LAK on r2SCAN geometries predicts that an O atom (bonded to 1 In, 1 Ga and 1 Zn; 2.59 Å from the defect) at interstitial H (charge -1; as H on metal; nearest metals In at 1.9 Å, In at 2.1 Å, Ga at 3.1 Å, Ga at 3.1 Å and Zn at 3.4 Å) in low-density non-crystalline InGaZnO4 (mass density 5.24 g/cm³) (remark: such values missed their lab check; a learned potential made the glass; usually not the lowest form at this charge) has a ¹⁷O quadrupole coupling constant (C_Q) of 4.95 MHz.